Computed values

Within HISS+SOC, the (10-10) face of AlAuNiZr (space group P-3m1) (3.7 Å thick) (remark: doubtful: it includes the strain energy of another functional's geometry) is found to have a surface energy of 2.3 J m-2.
Within HISS, the (10-10) face of AlCu2 (space group P-3m1) (7.1 Å thick) (remark: doubtful: the cells may differ in a second way, such as a distortion that only some of them made, so their differences needn't come from the stated change) is found to have a WF of 4.4 eV.
A (101) slab of lanthanum oxybromide (LaOBr) (film thickness ~14 Å) was studied in PBEsol, where its ionization potential (IP) equals 4.4 eV.
Within HSE06+D3(BJ), an atomically thin sheet of CuF12V2 (space group P-1) (1 layer thick) is found to have a calculated band gap of 3.6 eV.
Within r²SCAN, AgO2Pt (space group P2/m) is found to have a cell parameter a of 6.244 Å, a unit-cell edge length b of 3.091 Å, a cell parameter along the c axis of 6.356 Å, a density ρ of 10.24 g cm⁻³, a ⟨dNN⟩ of 2.059 Å and a lattice parameter β (conventional cell) of 117.7 deg.
ordered Hf0.5Ti0.5Te2 (space group P2/m) was studied in rVV10 (remark: without LO-TO splitting), where its ω_max(Γ) equals 224 1/cm.
A neutral tellurium-site vacancy (next to 1 Hf and 2 Nb) in a sheet of Hf2NbTe6 (calculated in a cell of 27 atoms) was studied in r2SCAN+D3(BJ)-ATM, where its electronic DOS in a window of about ±0.4 eV centered on the Fermi energy equals 0.375 states/eV per atom.
Within LDA, an arsenic-on-tellurium substitution (site 6 of 7) in Mo3SeTe7V (space group P3m1) (1 out of 21) (remark: doubtful: the moment doesn't fit the electron count, so bands are partly filled on this k-mesh) is found to have a total magnetization of the cell of 2.828 Bohr magnetons and a largest local magnetic moment (spin contribution) of 0.959 Bohr magnetons.
Within HSE06, Sn2CdTe3 (space group Fmmm) is found to have a calculated band gap of 0.0 eV.
NaAgC2 (space group P4/mmm) was studied in LDA, where its cell volume per atom equals 17 Å³/atom.
Au substituting for Be in BeH2O2 (space group P212121) (1 in 8) was studied in r²SCAN, where its cell parameter a equals 4.563 Å, its unit-cell edge length b equals 4.906 Å, its cell parameter along the c axis equals 7.100 Å, its avg. dopant–NN distance (4 neighbors) equals 2.169 Å and its volume change per atom equals 9.296 %.
A neutral zinc self-interstitial in ordered Mg0.25Zn0.75S0.5Se0.5 (space group P3m1) (relative to the pure elements, supercell of 64 atoms) was studied in LDA (remark: doubtful: it includes the strain energy of another functional's geometry), where its ΔEf equals 2.5 eV.